{"compound": "CsFeCl4", "space_group": "Pnma", "system": "neutral Fe vacancy, 24-atom cell, from the pure elements", "method": "r²SCAN+rVV10", "remark": "doubtful: it includes the strain energy of another functional's geometry", "formation energy [eV]": 5.54}
{"compound": "BeHg3Te3S", "space_group": "R3m", "method": "PBEsol", "electron effective mass [m_0]": 0.05}
{"compound": "SnGeSTe", "space_group": "Pm", "system": "sheet, 1 layer", "method": "HISS", "calculated band gap E_g [eV]": 0.85}
{"compound": "InAl2B2As5", "space_group": "R3m", "system": "(11-20) surface, 7.6 Å film", "method": "HSE06", "calculated direct band gap [eV]": 1.627}
{"compound": "Ba2FeTaO6", "space_group": "Fm-3m", "system": "substitutional Sn on the Fe site, 1 in 4", "method": "r²SCAN+rVV10", "remark": "not the ground state; doubtful: the run may have ended in a false, metastable or unconverged electronic or spin state", "substitution energy [eV]": -0.23}
{"compound": "Ni3PdCu2Sn2", "space_group": "Pn-3m", "method": "r2SCAN", "D(E) averaged from about 0.4 eV below to about 0.4 eV above E_F [states/eV per atom]": 0.533}
{"compound": "Cu2Bi2O2SSe", "space_group": "P4mm", "system": "sheet, 1 layer", "method": "r²SCAN+D3(BJ)", "remark": "doubtful", "workfunction [eV]": 5.93}
{"compound": "Ta4Nb4HfTiC10", "space_group": "P2/m", "method": "PBEsol", "D(E) averaged from about 0.4 eV below to about 0.4 eV above E_F [states/eV per atom]": 0.305, "Ta2Nb2TiC5–Ta2Nb2HfC5 mixing energy (R-3m endmembers as reference) [meV per atom]": 4.002}